Relaxed structures from a DFT study of C on Si's site near the interface of SiO2 on 4H-SiC(1-100)

They can include metastable forms and reference structures, such as a clean host or a free molecule. Learned potentials proposed many of the starting structures, and made any amorphous part.

A periodic cell (C161H8O138Si223), relaxed in HSE06:
530
Lattice="12.3112 10.0772 0 -12.3112 10.0772 0 -0.1149 0.7693 25.09" pbc="T T T"
Si -4.679 5.174 0.201
Si 4.561 5.19 0.202
C 7.747 7.016 0.235
C -4.541 7.082 0.213
C 4.63 7.133 0.177
C -7.691 7.223 0.162
H 3.047 10.007 0.18
H -9.259 10.053 0.206
Si -4.708 15.155 0.219
Si 4.534 15.375 0.176
Si 1.494 5.281 0.33
C 1.495 7.171 0.26
Si 1.486 15.379 0.329
C 1.508 17.275 0.257
Si -1.556 5.148 0.371
C -1.569 7.044 0.383
Si -1.563 15.216 0.371
C -1.566 17.108 0.379
Si 3.104 2.779 1.122
C -3.152 4.54 1.142
Si 3.071 7.734 1.141
Si 6.17 7.744 1.074
Si -9.236 7.781 1.15
Si -6.136 7.778 1.069
Si 6.101 12.763 1.143
Si 3.027 12.866 1.126
C -6.222 14.42 1.114
C 6.079 14.657 1.057
Si 0.017 2.648 1.174
Si -3.114 2.693 1.239
C 0 4.534 1.189
C 3.048 4.662 1.199
Si 9.21 7.732 1.215
Si -3.098 7.772 1.216
Si -0.027 7.756 1.2
C -0.083 9.636 1.211
C 3.052 9.61 1.204
C 6.175 9.634 1.18
C 9.197 9.636 1.198
C -9.242 9.656 1.229
C -6.139 9.651 1.206
C -3.138 9.679 1.206
Si -0.035 12.722 1.168
Si -3.187 12.785 1.242
C -3.155 14.616 1.153
C -0.007 14.611 1.186
C 3.043 14.763 1.191
Si -0.024 17.839 1.193
C -0.063 19.718 1.213
C -6.216 12.75 1.261
C 1.584 2.087 2.037
Si -7.68 10.308 2.047
Si 1.503 10.263 2.044
Si 4.598 10.269 2.029
C -7.577 12.241 1.968
C -4.841 12.228 2.032
C 1.523 12.16 2.03
C 4.552 12.173 2.006
C -1.548 2.076 2.079
Si -10.795 10.274 2.06
Si -4.673 10.3 2.115
Si -1.597 10.267 2.111
Si 7.671 10.256 2.103
Si 10.731 10.256 2.108
C -1.607 12.159 2.084
C 7.641 12.157 2.075
Si -6.196 5.218 2.88
Si -3.126 5.213 2.924
Si 6.118 5.168 2.888
C -6.156 7.118 2.863
C 3.059 7.126 2.93
C 6.155 7.08 2.857
Si -3.129 15.285 2.933
C 3.063 17.22 2.93
Si -0.02 5.199 2.959
Si 3.056 5.24 2.961
C -3.099 7.111 2.96
C -0.022 7.098 2.956
Si -0.024 15.276 2.956
Si 3.052 15.332 2.954
C -3.097 17.177 2.966
C -0.019 17.177 2.951
Si -1.561 2.701 3.838
Si 1.531 2.706 3.817
C -4.663 4.593 3.805
C -1.578 4.589 3.821
C 1.519 4.594 3.849
C 4.591 4.598 3.828
Si -4.644 7.742 3.818
Si -1.559 7.731 3.846
Si 1.519 7.742 3.83
Si 4.611 7.736 3.787
Si 7.666 7.72 3.819
Si -7.699 7.759 3.79
C -10.804 9.634 3.833
C 1.505 9.631 3.824
C 4.602 9.629 3.808
C -7.707 9.651 3.821
Si -7.705 12.795 3.801
Si -4.684 12.792 3.829
Si -1.574 12.781 3.839
Si 1.515 12.781 3.815
Si 4.574 12.784 3.797
Si 7.656 12.78 3.832
C -4.66 14.67 3.827
C -1.579 14.667 3.825
C 1.517 14.672 3.845
C 4.59 14.676 3.808
Si -1.557 17.806 3.845
Si 1.519 17.824 3.831
C -4.642 9.635 3.862
C -1.574 9.619 3.863
C 7.671 9.612 3.855
C 10.742 9.617 3.863
Si -0.025 0.183 4.727
C -0.018 2.08 4.708
Si -9.256 10.261 4.705
Si -6.183 10.269 4.728
Si -3.105 10.26 4.74
Si -0.027 10.26 4.723
Si 3.053 10.256 4.698
Si 6.127 10.259 4.71
Si 9.207 10.253 4.737
C -9.246 12.156 4.685
C -6.194 12.16 4.717
C -3.123 12.155 4.702
C -0.03 12.157 4.707
C 3.047 12.153 4.696
C 6.115 12.154 4.689
C 9.206 12.152 4.716
Si -4.65 5.227 5.586
Si -1.571 5.224 5.598
Si 1.51 5.225 5.621
Si 4.593 5.228 5.595
C -7.709 7.125 5.575
C -4.641 7.12 5.592
C -1.563 7.114 5.615
C 1.515 7.119 5.612
C 4.602 7.122 5.579
C 7.67 7.116 5.598
Si -4.65 15.303 5.599
Si -1.572 15.301 5.601
Si 1.509 15.302 5.617
Si 4.592 15.304 5.583
C -1.561 17.191 5.616
C 1.515 17.196 5.612
Si -0.03 2.706 6.48
C -3.105 4.594 6.48
C -0.04 4.595 6.497
C 3.055 4.595 6.499
Si -6.175 7.745 6.476
Si -3.102 7.743 6.492
Si -0.028 7.741 6.504
Si 3.062 7.741 6.484
Si 6.136 7.745 6.477
C -9.261 9.631 6.482
C -6.177 9.632 6.491
C -3.096 9.632 6.507
C -0.028 9.629 6.497
C 3.049 9.629 6.478
C 6.133 9.631 6.481
C 9.216 9.63 6.506
Si -9.259 12.782 6.465
Si -6.185 12.784 6.473
Si -3.108 12.782 6.484
Si -0.035 12.783 6.479
Si 3.044 12.781 6.466
Si 6.126 12.78 6.455
Si 9.212 12.781 6.488
C -6.189 14.67 6.475
C -3.104 14.671 6.486
C -0.04 14.672 6.497
C 3.055 14.672 6.493
C 6.123 14.669 6.462
Si -3.101 17.82 6.493
Si -0.028 17.818 6.505
Si 3.061 17.819 6.484
C -0.028 19.706 6.5
C 1.503 2.079 7.349
C -7.722 12.154 7.33
C 4.589 12.154 7.321
C 7.665 12.156 7.347
C -1.557 2.087 7.391
Si -10.802 10.261 7.374
Si -7.721 10.26 7.358
Si -4.637 10.264 7.375
Si -1.558 10.266 7.394
Si 1.508 10.261 7.372
Si 4.59 10.259 7.351
Si 7.673 10.263 7.369
Si 10.754 10.266 7.394
C -4.645 12.157 7.356
C -1.563 12.165 7.386
C 1.497 12.156 7.351
C -6.166 7.115 8.243
C 6.145 7.117 8.245
Si -6.188 15.303 8.238
Si 6.123 15.301 8.23
Si -3.101 5.228 8.258
Si -0.049 5.225 8.279
Si 3.054 5.222 8.283
C -3.1 7.121 8.266
C -0.037 7.118 8.287
C 3.063 7.116 8.27
Si -3.101 15.305 8.263
Si -0.049 15.302 8.28
Si 3.055 15.299 8.278
C -3.099 17.197 8.268
C -0.037 17.195 8.288
C 3.063 17.194 8.269
Si 1.489 2.697 9.119
C -4.654 4.595 9.089
C 1.489 4.587 9.146
Si -7.688 7.731 9.14
Si -4.635 7.748 9.148
Si 4.622 7.732 9.14
Si 7.676 7.749 9.149
C -7.714 9.615 9.121
C -4.628 9.633 9.143
C 4.597 9.616 9.116
C 7.682 9.634 9.14
Si -7.718 12.782 9.079
Si -4.645 12.786 9.12
Si 1.487 12.774 9.119
Si 4.593 12.782 9.072
Si 7.665 12.785 9.114
C -4.653 14.673 9.095
C 1.49 14.664 9.144
Si -1.558 2.713 9.179
C -1.583 4.605 9.206
C 4.609 4.594 9.167
Si -1.58 7.748 9.181
Si 1.514 7.742 9.15
C -10.809 9.629 9.153
C -1.553 9.638 9.172
C 1.502 9.629 9.151
C 10.759 9.637 9.172
Si -1.56 12.79 9.177
C -1.583 14.682 9.208
C 4.609 14.671 9.161
Si -1.58 17.825 9.182
Si 1.514 17.819 9.151
C -9.259 12.122 9.905
C 3.053 12.123 9.902
C 6.11 12.147 9.947
Si -9.25 10.226 10.005
Si 3.061 10.227 10.001
Si -6.181 10.264 9.988
Si -3.092 10.275 10.041
Si 6.13 10.264 9.984
Si 9.218 10.275 10.039
C -6.201 12.147 9.952
C -3.113 12.157 10.014
C 9.197 12.157 10.01
C -0.013 2.097 10.099
Si -0.022 10.269 10.079
C -0.015 12.174 10.098
Si -0.021 20.347 10.081
Si -4.663 5.234 10.834
Si -4.662 15.312 10.839
Si 1.48 5.234 10.912
C -7.645 7.113 10.925
C -4.63 7.134 10.93
C 1.517 7.125 10.927
C 4.666 7.114 10.925
C 7.681 7.135 10.932
Si 1.481 15.312 10.91
C 1.518 17.203 10.927
Si 4.648 5.22 10.975
Si -1.595 5.256 11.012
C -1.601 7.15 10.987
Si -1.595 15.334 11.014
Si 4.648 15.297 10.971
C -1.602 17.228 10.988
Si -9.277 12.776 11.601
Si 3.036 12.777 11.597
C 3.032 4.587 11.733
C 6.139 9.68 11.749
Si -6.243 12.754 11.702
Si 6.068 12.753 11.698
C 3.034 14.665 11.731
C -3.193 4.565 11.774
Si 3.11 7.696 11.766
Si -6.135 7.806 11.823
Si -0.032 7.76 11.803
Si 6.176 7.807 11.824
C -9.236 9.568 11.786
C 3.075 9.568 11.783
C -6.172 9.68 11.752
C -3.088 9.697 11.83
C 9.222 9.698 11.829
Si -3.101 12.764 11.784
Si 9.209 12.764 11.78
C -6.104 14.627 11.846
C -3.192 14.643 11.777
C 6.207 14.626 11.841
Si -0.031 17.838 11.803
Si 3.111 17.773 11.767
Si -0.012 2.751 11.914
C -0.048 4.647 11.92
Si -3.138 7.821 11.865
C -0.017 9.625 11.877
Si -0.013 12.829 11.913
C -0.046 14.725 11.919
Si -3.138 17.899 11.867
C -0.018 19.702 11.878
C 1.615 2.05 12.645
Si -7.718 10.281 12.64
Si 4.592 10.281 12.637
C 1.615 12.129 12.639
C -7.797 12.17 12.578
C -4.707 12.201 12.624
C 4.515 12.171 12.576
C 7.603 12.201 12.621
C -1.576 2.088 12.701
Si -10.74 10.22 12.683
Si 1.572 10.224 12.679
Si -4.661 10.335 12.659
Si 7.649 10.335 12.656
C -1.574 12.165 12.703
Si -1.548 10.294 12.784
Si 10.762 10.293 12.783
O -3.618 4.943 13.126
O -3.617 15.021 13.13
O 3.279 6.923 13.217
O 3.279 17.001 13.22
O -0.081 7.098 13.302
O -0.078 17.177 13.302
Si 2.983 5.335 13.435
Si 2.985 15.412 13.435
O -5.925 7.509 13.451
O 6.385 7.511 13.453
O -3.341 7.57 13.495
Si -5.157 14.524 13.507
Si 7.152 14.523 13.502
O -3.343 17.65 13.498
Si 0.077 5.504 13.608
Si 0.078 15.582 13.607
H -1.644 2.479 13.725
H -1.64 12.556 13.727
O 2.121 2.527 13.924
O 2.12 12.605 13.919
O -4.995 12.913 13.862
O 7.314 12.913 13.858
H -7.678 9.831 14.045
H 4.632 9.831 14.042
Si -8.551 12.859 14.11
Si 3.76 12.858 14.108
O 1.56 5.249 14.179
O -10.575 9.71 14.212
O -4.7 9.731 14.173
O 1.736 9.725 14.211
O 7.609 9.735 14.172
O 1.561 15.325 14.178
O 3.996 4.405 14.309
Si -4.653 8.105 14.322
Si 7.656 8.109 14.324
O 3.996 14.481 14.308
O -1.487 9.838 14.359
O 10.822 9.836 14.358
O -5.685 5.12 14.835
O -0.92 5.084 14.807
O -5.68 15.198 14.841
O -0.921 15.168 14.804
O -8.117 12.171 15.478
O 4.188 12.169 15.478
O 2.799 7.752 15.735
Si 1.77 9.012 15.657
Si 1.766 19.084 15.663
O 2.79 17.821 15.761
O -4.652 7.835 15.915
O 7.655 7.842 15.919
Si -1.12 9.424 15.886
Si -1.124 19.504 15.887
O 0.244 8.542 15.953
O 0.238 18.618 15.957
Si -0.968 4.688 16.374
Si -0.968 14.766 16.369
Si -6.2 15.246 16.366
Si 6.108 15.244 16.361
O -1.295 3.107 16.473
O -7.23 6.418 16.45
O 5.08 6.418 16.451
O -1.287 13.183 16.457
O -2.346 8.681 16.597
O -2.356 18.773 16.603
O -10.017 10.109 16.738
O 2.295 10.104 16.743
Si -8.314 7.535 16.837
Si 3.991 7.534 16.824
O -0.798 10.707 16.794
O 11.514 10.71 16.789
Si -8.108 12.925 16.91
Si 4.202 12.921 16.91
O -6.823 13.874 16.949
O 5.488 13.87 16.944
O 2.957 3.856 17.104
O 0.458 4.931 17.139
O -2.173 5.463 17.098
O -7.677 9.035 17.082
O 4.633 9.029 17.084
O 2.961 13.936 17.109
O 0.458 15.01 17.134
O -2.174 15.536 17.098
O -4.876 5.272 17.223
Si -3.798 8.362 17.227
Si 8.505 8.368 17.234
O -4.876 15.351 17.232
Si -0.617 2.04 17.48
Si -0.611 12.12 17.471
O 0.931 2.429 17.72
Si -8.709 10.16 17.705
Si 3.603 10.154 17.71
O 0.937 12.509 17.714
Si 1.534 3.927 17.844
Si 1.535 14.009 17.842
O 4.195 11.65 17.918
O -8.115 11.654 17.917
Si -3.516 5.539 17.996
O 7.779 9.649 17.97
O -4.516 9.651 17.953
Si -3.513 15.62 18.002
O 3.254 7.116 18.209
O 3.296 17.196 18.24
O -3.645 7.147 18.324
O -3.641 17.228 18.325
O -1.277 2.128 18.942
O -1.27 12.228 18.932
O -3.449 4.373 19.137
O -3.441 14.46 19.148
O -9.112 9.618 19.178
O 3.205 9.604 19.182
O 1.805 4.33 19.381
O 1.8 14.422 19.378
Si 3.336 8.025 19.549
Si -4.289 10.22 19.488
Si 7.996 10.215 19.51
Si -8.977 8.047 19.569
O -2.723 9.8 19.638
O 9.562 9.8 19.662
O -4.421 11.879 19.766
O 7.867 11.878 19.792
O 4.811 7.765 20.141
O -7.525 7.815 20.223
Si -3.763 13.341 20.308
Si 8.533 13.35 20.313
O -0.613 8.184 20.375
O 2.056 17.735 20.446
O -0.641 18.263 20.404
Si -1.053 2.177 20.544
O 2.082 7.635 20.46
O -5.303 9.343 20.451
O 6.986 9.32 20.47
Si -1.035 12.262 20.533
Si -1.64 9.396 20.762
Si -1.675 19.468 20.792
Si 1.2 4.344 20.878
Si 1.202 14.439 20.878
O 0.178 3.1 21.02
O 0.187 13.19 21.02
O -2.429 2.826 21.089
O 0.403 5.753 21.058
Si 0.619 7.36 21.077
Si -6.215 8.136 21.104
Si 6.097 8.063 21.067
O -0.786 10.747 21.057
O 11.488 10.744 21.09
O -2.414 12.893 21.087
O 0.4 15.843 21.066
Si 0.608 17.451 21.087
O -5.417 6.733 21.306
O 6.927 6.677 21.253
O -4.548 14.258 21.431
O 7.762 14.303 21.421
O 2.426 4.138 21.952
O -2.629 8.996 21.967
O 9.635 8.969 21.982
O 2.429 14.243 21.952
Si -4.529 5.679 22.175
Si -4.53 15.715 22.175
O -3.088 6.453 22.361
O -3.089 16.487 22.366
O 5.469 8.326 22.524
O 0.642 7.891 22.589
O -6.79 8.525 22.556
O 0.664 17.988 22.597
Si -2.936 7.911 23.088
Si -2.962 17.945 23.096
O -9.355 9.043 23.154
O 2.939 8.97 23.168
Si 2.748 4.492 23.499
Si 2.74 14.603 23.499
Si 4.482 8.896 23.64
O -4.995 5.477 23.727
Si 1.405 8.787 23.672
Si -7.821 9.048 23.66
O -11.544 10.316 23.705
O 0.741 10.289 23.707
O -5.013 15.519 23.725
Si 1.428 18.895 23.668
O 4.103 5.389 23.765
O 4.983 10.457 23.77
O -7.375 10.631 23.847
O 4.089 15.514 23.761
O 1.47 5.407 23.925
O 7.975 8.175 23.95
O -4.299 8.273 23.939
O -1.85 10.949 23.923
O 10.5 10.946 23.923
O 7.656 10.956 23.885
O -4.726 11.084 23.928
O 1.457 15.511 23.921
H -1.619 5.508 24.048
O -1.658 8.115 24.068
H -1.633 15.567 24.051
O -1.681 18.183 24.064
Si -0.323 1.043 24.589
O 2.879 3.248 24.572
Si -0.352 11.106 24.583
Si 6.181 11.172 24.578
Si -3.267 11.317 24.633
Si 9.075 11.274 24.628
O 2.858 13.354 24.569
Si -6.165 11.316 24.69
O -0.078 2.657 24.786
O -0.111 12.723 24.782
O 5.965 12.781 24.763
O -3.224 12.935 24.831
O 9.082 12.895 24.833
O -6.327 12.934 25.041
